Computed values

Compound  Space group  System  Method  Remark  Result
nickel monoaluminide  Pm-3m  Co diffusing by the vacancy mechanism, Al-site substitutional–vacancy pair, vacancy also on the Al site  r2SCAN  -  net atomic charge of Co from Bader analysis, lowest-energy state 0.15 e; Co magnetic moment in the lowest-energy configuration 1.94 μ_B; relaxation volume Ω_rel of the lowest-energy state -7.5 Å^3; shortest Co-Ni distance in the lowest-energy state 2.41 Å; shortest Co-Al distance in the lowest-energy state 2.84 Å
TaN(10-11) surface reaction CH3CH(CH3)CH3* → CH3C(CH3)CH3* + H* (ε phase, N-terminated slab)  -  -  harmonic transition-state theory on rev-vdW-DF2  this method missed its lab check on barriers  log10 of the forward rate constant in s⁻¹ at 200 °C 8.3; log10 of the forward rate constant in s⁻¹ at 300 °C 9.0; log10 of the forward rate constant in s⁻¹ at 400 °C 9.5; base-10 logarithm of the per-site reverse rate constant in s⁻¹ at 300 °C and unit coverages 4.2; base-10 logarithm of the reactive sticking coefficient at 300 °C -1.3
zinc-blende carborundum  -  B substituting for C, charge state -1, free-carrier scattering neglected, defect concentration 1 × 10²⁰ cm⁻³  HSE06 (partly with r²SCAN force constants) + T-matrix and Boltzmann transport  the same calculation in r2SCAN missed its lab check on dopants that give free carriers; the defect's scattering is probably a little low; the change in the bonds probably reaches beyond the atoms calculated  LTC at 300 K with the defect modelled solely by changes in interatomic force constants 477 W/m·K
bare TiSi2(001) (C54 phase) vs OH-terminated amorphous SiO2 (4.1 groups/nm²)  -  initial uptake of MoCl5 after the inhibitor acetylacetone (enol) (100 Pa; a full layer wherever it stays), precursor gas at 10 Pa  transition-state theory on optB88-vdW//r²SCAN+rVV10 (no better than guessing on published processes)  r2SCAN+rVV10 missed its lab check on sticking probabilities; first steps on ideal surfaces, not a film's selectivity; one patch of a glass that a learned potential made; the slab has a lower form; this approach missed its lab check on selectivity; uptake on SiO2 may be too low; uptake on TiSi2(001) may be too high  orders of magnitude in uptake-rate ratio, TiSi2(001) over SiO2, at 250 °C 0.0
amorphous indium gallium zinc oxide with an atomic ratio of In:Ga:Zn = 2:1:1  -  In atom (bonded to 6 O; 2.87 Å from the defect) at an O vacancy (charge +2; the missing O was bonded to 4 In; nearest metals In at 2.1 Å, In at 2.2 Å, In at 2.6 Å, In at 2.9 Å and In at 3.5 Å)  LAK on r²SCAN geometries  such values missed their lab check, which had only other elements; a learned potential made the glass; the sign means little, as η is near 1  nuclear quadrupole interaction constant C_Q(¹¹⁵In) -315 MHz
PtSbS  P213  r2SCAN structure  HSE06 + Boltzmann transport with a constant relaxation time  the same calculation in r2SCAN missed its lab check on Hall coefficients for a constant mean free path; the mean Hall coefficient's sign depends on the scattering that is assumed  ordinary low-field Hall coefficient RH at 295 K (negative for electrons) -10.2 ×10⁻¹⁰ m³/C
hexagonal lanthanum sesquioxide  -  B substituting for O, Wyckoff site 1a, neighbours La: 6, O: 6, mean distance 2.94 Å, each chemical potential equal to the energy per atom of the pure element  r²SCAN with HSE06 band edges  an unsure finite-size correction; not checked against measurements  formation energy for EF in the middle of the band gap 4.38 eV; energetically most favorable charge state, Fermi level halfway between VBM and CBM 5 e
cyclic CH(O)CHCHCHCH adsorbed on the Ir(111) surface  -  -  r²SCAN+rVV10//rev-vdW-DF2  the same calculation in rev-vdW-DF2 missed its lab check  formation energy referenced to gas-phase H2O, CH4 and H2 4.98 eV
α-cristobalite SiO2(101) bearing 4.9 single silanols per nm², after substitution of 2.5 OH per nm² by Cl  -  1.63 nm² surface cell  r²SCAN+rVV10  -  vacuum-level shift ΔE_vac from the unmodified surface, with the slab-interior potential as reference 0.39 eV
bare (100) surface of TiN  -  ordered monolayer of the thiol C11H24S (R-SH → RS* + ½ H2, R = undecyl), coverage 4.48 molecules nm⁻², 2 per surface cell  r²SCAN+rVV10 on rev-vdW-DF2 geometries  this kind of calculation missed its lab check; such changes were mostly too negative  ΔΦ 1.09 eV
corundum (aluminum(III) oxide)  -  N substituting for O complexed with Ge substituting for Al, charge 0, C1 symmetry, local vibrational mode: the only one  RPBE at r²SCAN's lattice  its lab check passed, but had no case like this  harmonic wavenumber 934 cm-1
intermediate of the gas-phase reaction Hf(N(CH3)2)3Cp + cyclo[OSiH2OSiH2] → Hf(OSiH2OSiH2N(CH3)2)(N(CH3)2)2Cp  -  singlet, with both the old and the new bonds; second reactant: a molecular model of a siloxane ring of two Si; surface modeled: silica  r²SCAN-D4//ωB97X-D3(BJ)  not checked against measurements  enthalpy at 298 K with respect to the infinitely separated reactants -111.3 kJ mol⁻¹
Mg2Cu  Fddd  a < b < c  RPBE  not checked against measurements  resistivity–mean free path product for transport along a, constant-λ approximation 11.8 ×10⁻¹⁶ Ω m²; ρ₀λ product along b (constant mean free path approximation) 13.0 ×10⁻¹⁶ Ω m²; c-axis ρ₀λ figure of merit in the constant-mean-free-path approximation 15.9 ×10⁻¹⁶ Ω m²; ρλ averaged over directions at constant λ 13.3 ×10⁻¹⁶ Ω m²
pristine Mo(110)  -  ordered monolayer of the phosphonic acid C12H27O3P (R-PO(OH)2 → RPO3H* + ½ H2, R = dodecyl), coverage 3.58 molecules nm⁻², 1 per surface cell  r²SCAN+rVV10 on rev-vdW-DF2 geometries  this kind of calculation missed its lab check; such changes were mostly too negative  ΔΦ -1.81 eV
Cu adatom on freestanding perfect graphene, biaxially stretched by 2%  -  -  RPBE on r²SCAN+rVV10 geometries  the same calculation in r2SCAN+rVV10 missed its lab check  maximum binding energy over all sites, relative to the free atom (positive = bound) -0.04 eV; relative energy of the permeation transition state (reference: isolated atom) 8.31 eV
isolated Mn atom on unsupported graphene with a 21.8° tilt GB made up of five- and seven-membered rings  -  activated state for permeation through the membrane  r²SCAN+rVV10  -  vertical distance from the sheet midplane 0.15 Å; QTAIM charge of Mn 1.19 e; d_min(Mn–C) 1.74 Å; deformation energy of the sheet 6.64 eV